Simulation summary

sulfur occupying one tungsten site in a single layer of 2H-WS2 in vacuum with both in-plane lattice constants reduced by 2% | rev-vdW-DF2 | thermodynamically stable charge state with the Fermi level at mid-gap 0.00 e
Cl_S in free-standing monolayer 2H-MoS2 under 2% biaxial tensile strain | HSE | thermodynamically stable charge state with the Fermi level at mid-gap 1 e | highest accessible stable charge state q 1 e | minimum stable defect charge q_min 0.00 e
interstitial Ni inside the layer in free-standing monolayer InSe | r²SCAN+rVV10 | thermodynamically stable charge state with the Fermi level at mid-gap 0.00 e
molybdenum substituting for tungsten next to one hydrogen adatom in free-standing monolayer 2H-WSe2 | r²SCAN+rVV10 | thermodynamically stable charge state with the Fermi level at mid-gap 0.00 e
free-standing 2H-MoTe2 monolayer with an Co interstitial inside the layer | r²SCAN+rVV10 | thermodynamically stable charge state with the Fermi level at mid-gap 0.00 e
carbon ad-atom on a free-standing single sheet of hexagonal BN | r²SCAN+rVV10 | thermodynamically stable charge state with the Fermi level at mid-gap 0.00 e
C on P's site in free-standing monolayer phosphorene | HSE | thermodynamically stable charge state with the Fermi level at mid-gap 0.00 e | highest accessible stable charge state q 0.00 e | minimum stable defect charge q_min -1 e
Ni_ad on free-standing ML 2H-MoSe2 | HSE | thermodynamically stable charge state with the Fermi level at mid-gap 0.00 e | highest accessible stable charge state q 1 e | minimum stable defect charge q_min 0.00 e
Hf-substitutional Cr in freestanding ML 1T-HfS2 | HSE | thermodynamically stable charge state with the Fermi level at mid-gap -1 e | highest accessible stable charge state q 1 e | minimum stable defect charge q_min -1 e
vacancy of Sn beside a vacancy of S in free-standing monolayer 1T-SnS2 | r²SCAN+rVV10 (remark: a further charge may be stable) | thermodynamically stable charge state with the Fermi level at mid-gap 0.00 e
Co_Pd point defect in a free-standing Cairo-pentagonal PdSe2 monolayer | HSE | thermodynamically stable charge state with the Fermi level at mid-gap 0.00 e | q of the only stable charge state 0.00 e